First-principles data

DFT (r2SCAN) gives Ti2Nb3Pt3B (P6_3/mcm) a theoretical density of 11.66 g/cm³, a formation energy ΔE_cp relative to the most competing phases of 58 meV/atom, a cohesive energy of the solid of 6.52 eV atom⁻¹ and a D(E_F) of 0.93 per eV per atom. DFT (r2SCAN) predicts that Sr2PbV2O8 (R3m) has a theoretical density of 5.50 g/cm³, a formation energy ΔE_cp relative to the most competing phases of 4 meV/atom and a cohesive energy of the solid of 5.73 eV atom⁻¹. DFT (r2SCAN) gives Lu2MgTiO6 (P2_1/c) an electronic part of the relative permittivity at the r²SCAN level of 4.52. DFT (r2SCAN) predicts that K5Ag3F12 (P-1) has a theoretical density of 3.75 g/cm³ and a cohesive energy of the solid of 3.35 eV atom⁻¹. DFT (PBE) gives Si3B7C3P7 (R3m) a mean atomic volume of 11.4 A^3/atom. DFT (LDA) predicts that NiNbSe3 (C2/m) has a formation energy from the elements of -0.64 eV atom⁻¹. DFT (r2SCAN) predicts that Ni3In2S2 (R-3m) has a theoretical density of 6.94 g/cm³, a formation energy ΔE_cp relative to the most competing phases of -66 meV/atom, a cohesive energy of the solid of 4.01 eV atom⁻¹ and a D(E_F) of 0.42 per eV per atom. DFT (r2SCAN) predicts that RbMnI3 (Imma) has a theoretical density of 4.53 g/cm³, a formation energy ΔE_cp relative to the most competing phases of 50 meV/atom and a cohesive energy of the solid of 2.70 eV atom⁻¹. DFT (r2SCAN) predicts that SrCdBiH (P3m1) has a theoretical E_g (direct) of 0.83 eV. r2SCAN+U gives FeTaV2O8 (Imm2) (remark: the magnetic order is undecided) a total magnetic moment per atom of 0.25 μB/atom. DFT (PBE) predicts that Fe3Cr2O7F7 (Cm) has a total magnetic moment per atom of 0.26 μB/atom. DFT (r2SCAN) predicts that NbIrSn (F-43m) has a formation energy from the elements of -0.65 eV atom⁻¹. DFT (r2SCAN) gives Cu2MnGa (Fm-3m) a total magnetic moment per atom of 0.97 μB/atom. DFT (PBE) gives CrAg6Ge6 (P-3m1) a mean atomic volume of 18.4 A^3/atom. DFT (PBE) gives ZnNiMn3O8 (P1) a total magnetic moment per atom of 0.54 μB/atom. DFT (r2SCAN) gives brucite Mg(OH)2 (P-3m1) a formation energy from the elements of -1.87 eV atom⁻¹. In the lab, it shows a formation enthalpy of -924.66 kJ/mol (298 K).